First-principles data

Q: What does r2SCAN give for Ni6PtCu2 (C2/m)?
A: The electrons per atom (filled shells, Ni 3d) is 8.8, the band centre from the Fermi level (filled shells, Ni 3d) is -2.08 eV, the electrons per atom (filled shells, Pt 5d) is 9.1, the band centre from the Fermi level (filled shells, Pt 5d) is -3.92 eV, the electrons per atom (filled shells, Cu 3d) is 9.7 and the band centre from the Fermi level (filled shells, Cu 3d) is -2.99 eV.

Q: What does r2SCAN+rVV10 give for Tl2BaPbCl6 (No. 14)?
A: The electrons per atom (filled shells, Tl 6s) is 2.0, the band centre from the valence band top (filled shells, Tl 6s) is -2.92 eV, the electrons per atom (filled shells, Tl 6p) is 0.8, the electrons per atom (filled shells, Ba 5p) is 6.0, the band centre from the valence band top (filled shells, Ba 5p) is -11.03 eV and the electrons per atom (filled shells, Pb 6s) is 2.0.

Q: What does r2SCAN+rVV10 give for Ba2RhPtN (P4/mmm)?
A: The electrons per atom (filled shells, N 2p) is 4.1 and the band centre from the Fermi level (filled shells, N 2p) is -3.92 eV.

Q: What does r2SCAN give for CaMg14Al (No. 38)?
A: The electrons per atom (filled shells, Al 3p) is 3.6 and the band centre from the Fermi level (filled shells, Al 3p) is -2.20 eV.